{"formula": "MgZrNi4", "sg": "F-43m", "xc": "DFT-r2SCAN", "volumetric mass density [g/cm3]": 7.39, "energy relative to the most stable decomposition products [meV per atom]": -36, "E_coh [eV/atom]": 4.72, "N(E_F) [per eV per atom]": 0.49}
{"formula": "B2 LuIr", "sg": "Pm-3m", "xc": "DFT-r2SCAN", "volumetric mass density [g/cm3]": 16.43, "energy relative to the most stable decomposition products [meV per atom]": -99, "E_coh [eV/atom]": 6.74, "N(E_F) [per eV per atom]": 0.31}
{"formula": "hexagonal GaN", "xc": "DFT-r2SCAN", "volumetric mass density [g/cm3]": 6.11, "energy relative to the most stable decomposition products [meV per atom]": -646, "E_coh [eV/atom]": 4.47, "expt.": "density 6.15 g/cm³ (wurtzite, 300 K), cohesive energy 4.64 eV per atom (wurtzite)"}
{"formula": "Bi4SiSe7", "sg": "P-3m1", "xc": "r²SCAN+D4", "volumetric mass density [g/cm3]": 7.03, "energy relative to the most stable decomposition products [meV per atom]": 113}